DFT results

Ti₃AlC (Pm-3m), +2.4% biaxial strain parallel to (001); PET-MAD-S 1.6 (machine-learned potential); lowest optical phonon at the zone centre (negative if imaginary): 224.6 cm⁻¹
HfTi₂AlB (P4/mmm), at the lattice parameters of HfTi₂InB; DFT-PBEsol; density of states within about 0.2 eV of the Fermi level: 0.602 states/eV per atom
Si₃GeSn₂ (P3m1), -1.5% biaxial strain parallel to (0001); GFN1-xTB (tight binding); volume: 25.3 Å³/atom
Hg₂Pb₂Te₃Se (Fmm2); MGGAC; hole mass (harmonic mean over directions): 0.626 m_e
Y₃LuB₄ (Cm), +0.8% biaxial strain parallel to (001); DFT-r2SCAN; volume: 18.2 Å³/atom
CdPo (F-43m); DFT-r2SCAN; lattice constant a: 6.753 Å; density: 6.933 g/cm³; mean distance to the nearest neighbour: 2.924 Å; vs experiment: a = 6.665 Å (sphalerite, 298 K), density = 7.2 g/cm³ (sphalerite)
B₂AsN (P-4m2), +0.5% biaxial strain parallel to (001); rev-vdW-DF2; energy relative to the unstrained cell: 0.676 meV/atom; mean in-plane stress, positive in tension: 2.146 GPa
MoSeTe (P-3m1); rVV10; density: 7.048 g/cm³; mean distance to the nearest neighbour: 2.685 Å; lattice constant a: 3.487 Å; lattice constant c: 13.54 Å; mean distance from the Mo site to its 6 nearest neighbours: 2.685 Å